DFT results

crystal & symmetry & case & theory & electronic DOS in a window of about ±0.2 eV centered on the Fermi energy [states/eV per atom] & directionally averaged bare plasma frequency [eV] & Drude ħω_p (ab-plane component) [eV] & Drude plasma energy ħω_p along the c axis [eV] & direction-averaged ρλ [10⁻¹⁶ Ω m²] & in-plane ρ$_{0}$ × λ (⊥ c) [10⁻¹⁶ Ω m²] \\
\hline
tetragonal YMo$_{5}$ & P4/mmm, No. 123 & on the lattice of ScMo5 & r2SCAN meta-GGA & 0.715 & 6.059 & 6.705 & 4.498 & 8.296 & 6.684 \\